Relaxed structures from a DFT study of randomly placed interstitial C atoms in CoSi2 (Fm-3m); 12.1 per 100 lattice sites, begun on the site that a learned potential chose

They can include metastable forms, forms that only their symmetry keeps from distorting, and reference structures, such as a clean host or a free molecule. Many lattices were held, and may come from another functional. Learned potentials proposed many of the starting structures, and made any amorphous part.

A periodic cell (25 C, 69 Co and 138 Si atoms), relaxed in PBEsol with the lattice free:
232
Lattice="5.4197 -8.0377 7.9051 -11.3248 -8.643 -2.9209 7.9961 -8.3013 -10.7168" pbc="T T T"
Si -1.898 -15.474 -12.196
Co -0.467 -16.713 -10.937
Co -3.39 -14.347 -10.703
Co 5.438 -10.881 -10.735
Co 2.706 -13.214 -10.274
Si -1.842 -18.08 -9.779
Si -5.112 -15.296 -9.654
Si 3.589 -9.626 -9.707
Si 0.807 -18.149 -9.628
Si 3.544 -15.577 -9.646
Si 0.981 -15.464 -9.586
Si -1.482 -15.122 -9.645
Si -1.657 -12.609 -9.548
Si 0.837 -12.344 -9.524
Si 7.087 -9.839 -9.484
Co -3.23 -16.335 -9.182
Si 4.339 -12.122 -9.23
Si 6.755 -7.203 -9.153
Co -0.764 -19.519 -8.415
Co 2.472 -11.248 -8.358
C 8.551 -10.673 -8.395
Co 4.71 -14.281 -8.267
C 5.858 -12.719 -8.322
Co -2.656 -11.036 -8.283
Co 2.202 -16.789 -8.232
Co -0.254 -13.927 -8.23
Co 5.152 -9.711 -8.228
C 5.122 -7.727 -8.008
C 0.508 -8.912 -7.904
C -2.822 -16.811 -7.389
Si 0.733 -18.089 -7.183
Si -4.381 -15.711 -7.179
Si -1.16 -9.779 -7.198
Si 3.822 -17.867 -6.982
Si -1.839 -15.148 -6.991
Si 6.534 -15.077 -7.011
C -3.519 -14.155 -7.021
Si 3.385 -12.886 -6.998
Si -4.17 -12.464 -6.965
Si 6.917 -9.354 -6.953
Si 0.887 -15.421 -6.882
Si 3.677 -7.117 -6.86
Si 0.352 -20.786 -6.801
Si -1.727 -18.199 -6.794
Si 3.405 -15.396 -6.84
Si 0.98 -12.535 -6.835
Si -1.496 -12.437 -6.84
Si -4.022 -9.998 -6.825
Si -7.441 -12.671 -6.709
Si 9.609 -12.66 -6.721
Si 1.399 -10.027 -6.689
Si 6.214 -12.352 -6.588
Si 3.79 -10.153 -6.519
Co 8.131 -11.152 -6.392
C 1.542 -19.475 -6.2
Co 5.167 -16.419 -5.768
C 4.477 -11.95 -5.782
Co -5.79 -11.339 -5.769
C 4.799 -5.788 -5.806
Co 3.344 -19.612 -5.623
Co -0.389 -16.849 -5.531
Co 7.779 -13.518 -5.498
Co -0.261 -11.016 -5.505
Co 5.751 -10.433 -5.461
Co -4.304 -8.226 -5.491
Co 2.127 -13.982 -5.425
Co 2.616 -8.425 -5.364
Co 5.108 -21.783 -5.328
C -0.371 -21.656 -5.266
Co -2.796 -13.862 -5.25
Co 0.176 -7.056 -5.016
Si 0.809 -18.665 -4.699
Si 0.668 -9.28 -4.493
C -2.664 -8.491 -4.493
Si 0.595 -15.157 -4.392
Si 6.445 -14.974 -4.416
Si 4.046 -17.904 -4.339
Si 3.581 -15.389 -4.302
Si 3.795 -12.873 -4.326
Si -1.72 -12.221 -4.297
Si 9.034 -12.012 -4.309
Si 6.812 -20.581 -4.151
Si -1.807 -18.186 -4.192
Si 9.246 -17.567 -4.184
Si 6.56 -17.452 -4.221
Si -1.857 -15.62 -4.237
Si -4.393 -15.329 -4.236
Si 9.093 -14.867 -4.188
Si -7.168 -12.733 -4.214
Si -4.451 -12.637 -4.187
Si 0.839 -12.528 -4.159
Si -6.84 -10.244 -4.16
Si 4.164 -6.718 -4.206
Si 3.287 -21.119 -4.085
Si -4.389 -9.956 -4.116
Si 4.299 -9.262 -4.133
Co -8.551 -8.946 -3.984
Si 1.271 -4.411 -3.996
Si 0.72 -21.081 -3.907
Si 6.569 -11.967 -3.936
Si -1.594 -9.859 -3.883
Si 6.988 -9.461 -3.915
Si -1.665 -7.104 -3.697
C 4.93 -14.339 -3.521
Si 1.793 -7.285 -3.524
Co 4.909 -19.837 -3.396
Co 0.997 -17.075 -3.282
C 2.864 -16.806 -3.313
Co 11.082 -14.703 -3.13
Co -0.869 -13.864 -3.098
Co -5.888 -8.484 -3.03
Co -0.355 -19.446 -2.878
Co -3.215 -16.883 -2.865
Co -5.814 -14.019 -2.88
Co -8.461 -11.272 -2.93
Co 2.295 -9.547 -2.941
C 5.303 -18.05 -2.772
Co -3.146 -11.241 -2.789
Co 5.587 -7.923 -2.759
Co 7.738 -16.016 -2.719
C 1.491 -11.541 -2.664
Co -3.014 -5.613 -2.664
Co 8.174 -10.859 -2.604
Co 2.818 -5.522 -2.644
Co -0.147 -3.166 -2.646
Co -0.058 -8.325 -2.522
Co 4.866 -12.748 -2.399
Si 0.551 -15.355 -1.998
Si 3.229 -11.427 -1.974
Si 5.914 -14.74 -1.769
Si 3.771 -17.255 -1.734
Si -2.151 -15.196 -1.733
Si -9.648 -9.75 -1.683
Si -4.615 -15.558 -1.587
Si 9.471 -15.054 -1.561
Si -7.136 -9.847 -1.552
Si 4.251 -9.212 -1.62
Si -4.37 -7.24 -1.557
Si 1.279 -20.583 -1.517
Si -1.859 -18.227 -1.531
Si 6.628 -17.637 -1.526
Si -7.172 -12.676 -1.539
Si 0.483 -12.722 -1.538
Si -4.573 -12.611 -1.535
Si -4.496 -9.846 -1.521
Si -7.107 -7.158 -1.545
Si 0.857 -18.145 -1.354
Si -2.034 -12.681 -1.388
Si 6.775 -12.172 -1.442
Si 9.46 -12.225 -1.399
Si 0.742 -10.159 -1.402
Si -1.752 -9.929 -1.415
Si 6.794 -9.483 -1.371
Si -1.649 -4.299 -1.408
Si 1.123 -1.706 -1.438
Si -1.676 -7.127 -1.348
Si 4.256 -6.677 -1.349
Si 1.467 -4.244 -1.208
Si -4.078 -3.933 -1.236
Si 3.467 -13.94 -1.066
Si 1.497 -6.945 -1.144
C 1.587 -14.168 -0.953
C -0.712 -15.838 -0.711
Co -0.648 -20.104 -0.409
Co 7.932 -13.773 -0.335
Co 5.191 -11.05 -0.315
C -5.735 -6.578 -0.303
Co -5.878 -11.203 -0.196
Co 2.7 -9.811 -0.245
Co -3.055 -8.537 -0.222
C -1.103 -5.755 -0.153
Co 4.502 -15.63 -0.078
Co -3.479 -14.164 -0.051
C 3.02 -7.824 -0.13
Co -0.606 -11.384 -0.014
Co -0.573 -17.455 0.284
Si 0.578 -15.187 0.513
Co 0.675 -5.591 0.513
Si -1.877 -15.519 0.837
Si 6.612 -15.322 0.871
Co 2.44 -13.93 0.918
Si -4.611 -15.946 1.026
Si -4.361 -12.318 1.041
Si -1.033 -4.165 0.967
Si -7.253 -12.669 1.068
Si 9.264 -12.455 1.076
Si 6.708 -12.34 1.116
Si -4.444 -9.822 1.144
Si 6.733 -9.728 1.136
Si -1.799 -7.073 1.14
Si -2.331 -18.203 1.242
Si -1.934 -12.806 1.206
Si 4.211 -12.589 1.203
Si 0.916 -10.005 1.155
Si -1.654 -9.693 1.194
Si 4.194 -6.832 1.199
Si 4.188 -9.886 1.302
Si 1.725 -7.35 1.324
Si 1.54 -3.782 1.418
Si 0.668 -12.514 1.53
Si 3.412 -15.752 1.844
C -3.823 -17.375 2.08
Co -5.101 -14.088 2.121
Co -0.602 -14.405 2.209
Co 2.607 -11.39 2.207
Co -0.113 -8.21 2.345
C 5.548 -13.153 2.539
Co -2.935 -11.077 2.498
Co 8.057 -11.052 2.518
Co 5.39 -8.436 2.461
Co 2.659 -5.568 2.484
C -6.789 -13.567 2.706
C -0.104 -12.903 3.295
Si -4.091 -12.697 3.53
Si 1.086 -9.625 3.648
Si 3.671 -7.383 3.55
Si 4.041 -10.127 3.685
Si 3.976 -12.59 3.772
Si 6.527 -9.911 3.791
Si -1.542 -9.539 3.755
Si -4.323 -15.103 3.935
Si -1.929 -15.035 3.869
Si 1.084 -6.765 3.934
Si 0.81 -14.612 3.964
C 2.724 -8.936 4.03
Si -1.561 -12.064 4.088
Si 1.333 -12.033 4.089
Co -5.753 -16.583 4.956
Co -0.094 -10.626 5.338
Co 2.659 -7.811 5.548
Si 4.602 -6.812 5.942
Si 4.104 -9.369 6.496

A periodic cell (25 C, 69 Co and 138 Si atoms), relaxed in PBEsol with the lattice free:
232
Lattice="8.07 8.1112 -5.4816 -10.9209 8.2881 -2.7154 -0.0801 8.2546 13.7967" pbc="T T T"
Si -1.612 15.452 -7.099
Si -4.522 14.83 -6.478
C -2.803 14.392 -6.23
Co -0.099 10.5 -5.357
Co -2.877 17.806 -5.377
Co -2.923 13.561 -4.458
Si -1.611 11.712 -4.296
Si 6.371 9.715 -4.156
Co 4.72 11.446 -4.183
Si -1.491 15.243 -4.1
Si 0.892 12.026 -4.03
Si 1.277 9.41 -3.878
Si -4.309 11.937 -3.928
Si -6.747 12.299 -3.909
Si -4.186 15.3 -3.863
Si -1.292 9.21 -3.828
Si 3.869 9.407 -3.787
Si 3.866 6.706 -3.677
Si -4.14 9.495 -3.684
Si 1.356 6.839 -3.634
Si 3.132 12.802 -3.399
C -8.782 10.137 -3.207
C -0.116 14.637 -2.95
Co -5.165 13.698 -2.657
Co -2.781 16.664 -2.677
Co -5.707 8.174 -2.616
Co 5.433 8.171 -2.589
Co -2.677 10.745 -2.565
Co -0.883 12.917 -2.627
Co 2.596 10.761 -2.515
Co 2.645 5.316 -2.285
Co 0.117 8.201 -2.323
Co -8.294 11.742 -2.243
Si 1.114 12.508 -1.649
Si 1.148 15.143 -1.648
Si -1.435 6.657 -1.476
Si -1.405 15.162 -1.545
Si -4.304 4.15 -1.4
Si -1.578 4.125 -1.389
Si -9.304 9.94 -1.412
Si -3.971 12.181 -1.372
Co 2.913 13.889 -1.408
Si -4.27 6.742 -1.284
Si -7.061 6.826 -1.28
Si -4.128 9.406 -1.262
Si -6.772 9.716 -1.278
Si 4.201 12.043 -1.326
Si -6.468 12.433 -1.274
Si -6.56 15.099 -1.312
Si -3.947 15.152 -1.29
Si -1.39 17.916 -1.329
Si 1.182 3.868 -1.24
Si 4.132 6.716 -1.154
Si -1.483 9.274 -1.217
Si 4.014 9.462 -1.168
Si -4.045 17.995 -1.193
Si 6.534 9.541 -1.063
Si 1.351 6.775 -1.047
Si 1.451 9.447 -0.975
Si -1.339 11.667 -0.909
C -3.009 3.024 -0.555
C 1.178 11.317 -0.255
Co -2.491 13.526 -0.32
Co -2.615 19.6 -0.265
Co -8.346 8.426 -0.079
Co -8.149 13.673 -0.09
Co 0.034 16.276 -0.139
Co -2.829 7.983 -0.007
Co -5.316 10.933 0.029
Co -0.183 5.332 0.079
Co -5.743 5.494 0.124
Co 5.394 10.958 0.144
Co 2.892 8.082 0.244
Co -5.147 16.488 0.283
Co -0.269 10.249 0.517
C 3.018 13.505 0.545
Si 1.02 18.113 0.833
Si -1.059 14.625 0.998
Si -6.647 14.833 1.073
Si 1.575 14.764 1.056
Si -3.992 12.383 1.192
Si -3.69 14.889 1.204
Si -4.182 6.827 1.32
Si -6.88 7.108 1.254
Si -4.176 9.447 1.286
Si -6.742 9.621 1.267
Si -6.649 12.356 1.272
Si 4.133 14.93 1.27
C -2.21 18.56 1.323
Si -1.411 6.77 1.407
Si 1.329 6.793 1.42
Si 1.701 12.126 1.367
Si 6.719 12.433 1.381
Si -1.216 12.086 1.502
Si -9.437 12.47 1.459
Co 2.634 16.681 1.537
Si -1.171 17.055 1.486
Si -1.382 4.21 1.627
Si 1.672 9.377 1.639
Si 4.278 9.46 1.553
Si -9.319 9.698 1.571
Si 4.216 12.305 1.566
Si -1.69 20.515 1.589
Si 1.04 4.255 1.682
Si -1.774 9.203 1.722
Si -3.91 17.859 1.831
C -2.756 11.618 2.497
Co 0.267 13.564 2.532
Co -7.969 11.055 2.559
Co -5.3 13.802 2.566
Co -0.436 18.966 2.649
Co -5.421 8.264 2.725
Co 0.055 8.223 2.763
Co 5.471 13.904 2.819
Co -2.062 15.444 2.792
Co -6.672 16.144 2.758
Co -2.781 5.53 2.853
Co 2.946 10.868 2.88
Co -5.235 19.499 2.869
C -0.049 3.398 3.08
Co -3.049 21.543 3.117
Si 1.576 17.92 3.19
Co -3.242 9.902 3.329
C -3.335 16.877 3.37
C 2.579 16.275 3.637
Si -3.645 7.401 3.801
Si -6.224 12.041 3.813
Si -3.673 12.638 3.805
Si -6.941 9.545 3.862
Si -4.169 15.249 3.93
Si -1.6 17.459 3.93
Si 1.572 12.245 4.046
Si -9.102 12.365 3.96
Si 6.752 12.395 3.97
Si 1.627 14.71 4.025
Si -6.658 17.992 4.033
Si 1.452 6.833 4.069
Si 1.453 9.58 4.127
Si -1.049 12.549 4.112
Si -1.232 6.85 4.161
Si -1.172 9.598 4.189
Si 4.476 9.742 4.163
Si 4.198 12.372 4.218
Si -1.739 20.042 4.246
Si -1.326 4.252 4.284
Si -6.89 14.657 4.387
Si 4.127 14.982 4.371
Si -0.646 15.186 4.38
Si -4.285 18.047 4.506
Si 0.891 20.054 4.458
Si 6.565 14.839 4.744
Si 3.711 17.48 4.692
Si -4.382 20.71 4.652
C -4.68 11.357 4.756
Si -4.768 9.472 4.981
C -7.362 12.873 4.992
Co -2.442 13.978 5.102
Co 1.039 16.594 5.161
C 2.29 8.193 5.35
Co 0.136 11.143 5.379
Co -5.763 16.38 5.394
Co -2.666 8.334 5.492
Co -8.88 13.995 5.487
Co 0.156 5.518 5.552
Co 2.747 13.565 5.574
C -0.889 16.849 5.564
C -0.482 22.434 5.847
Co 2.377 18.832 5.988
Co -3.163 19.342 5.971
Co 5.186 16.24 6.087
Co -0.657 20.395 6.184
Si -4.274 14.997 6.392
Si -1.229 9.847 6.604
Si -3.609 12.722 6.575
Si 1.282 7.132 6.667
Si 1.477 9.662 6.653
Si -1.654 15.451 6.666
Si -1.34 18.278 6.666
Si -1.263 7.022 6.751
Co -5.028 11.094 6.773
Si 1.516 12.216 6.837
Si -7.063 12.4 6.801
Si -1.078 12.786 6.813
Si 4.094 12.271 6.901
Si -7.098 15.019 6.918
Si 1.306 14.978 6.972
Si -4.205 17.62 6.955
C -6.68 19.307 7.015
Si -4.997 20.202 7.015
C 0.021 8.538 7.125
Si 3.759 14.844 7.148
Si -6.994 17.468 7.082
Si -3.458 9.465 7.348
Si -9.829 14.941 7.263
Si 6.666 14.958 7.281
Si 1.249 17.462 7.284
Si 3.848 17.779 7.284
Si 1.223 20.213 7.296
Si -2.425 20.907 7.349
C -3.188 16.079 7.519
C -0.423 14.43 7.681
Co -5.434 13.641 7.768
Co -2.444 11.387 7.917
Co 2.783 10.55 8.213
Co -8.412 16.242 8.361
Co 5.063 13.701 8.578
Co 2.567 16.223 8.645
Co 5.087 16.208 8.608
C 1.713 12.22 8.652
Co -4.827 16.229 8.686
Co -5.694 18.78 8.714
Co -0.251 7.865 8.836
C -2.909 9.771 9.067
Si -4.089 12.301 9.132
Si -2.727 15.56 9.341
C -6.465 13.579 9.477
C -5.401 11.019 9.612
Si 3.297 12.587 9.565
Si 1.2 9.422 9.72
Co -0.803 14.438 9.69
Si -9.651 14.737 9.72
Si -1.628 12.285 9.808
Si -7.289 17.638 9.836
Si -1.44 9.291 10.042
Si -7.298 15.136 9.977
Si 0.731 12.66 10.135
Si -4.927 14.46 10.051
C -10.722 16.031 10.565
Co -3.062 13.689 10.967
Co -0.327 10.864 11.222
Si 0.877 9.188 12.242
Si -1.75 9.805 12.687
